First-principles data

HfSn2 (Cmcm), +4.5% shear strain between [001] and [010]
functional: DFT-PBEsol
density of states within about 0.2 eV of the Fermi level: 0.373 states/eV per atom
energy relative to the unstrained cell: 6.570 meV/atom
shear stress: 2.054 GPa

Cs3FeS4 (I4/mmm)
functional: vdW-DF-C09
remark: not the ground state
density of states within about 0.2 eV of the Fermi level: 0.731 states/eV per atom
spin polarisation near the Fermi level: -20.02 %
largest spin moment on one atom: 2.850 μB